We ran r2SCAN on HSE06 geometries on Ge on Zr's site next to Sc on Zr's site in monoclinic ZrO2 in P21/c (charge 0, spin 1/2, about C1 symmetry, nucleus: Zr with 7 O at 2.04 to 2.29 Å, 6.73 Å from the atom with the most spin) (remark: a lower, rearranged state exists; the isotropic part lacks core polarization; in a test radical the isotropic part was over 25% off the all-electron value) and found that its axial ⁹¹Zr hyperfine coupling b (A∥ = a + 2b) is -0.30 MHz.
We ran RPBE//rev-vdW-DF2 on cleavage of SiH3N(CH3)2* into SiH2N(CH3)2* + H* on a tetragonal WSi2(112) slab terminated by Si and pre-covered by 4.8 CH3 per nm² (1.24 nm² cell) (remark: the surface itself rearranges) and found that its energy of the transition state relative to the gas-phase reactant is 2.54 eV.